First-principles data

* K₂CaSe₂ [P3̄m1], under biaxial strain of +0.8% in the (101̄0) plane: r2SCAN effective mass of electrons 0.28 m_0
* La2NiHfO6 [R-3]: r2SCAN (remark: not the ground state; doubtful) effective mass of electrons 1.50 m_0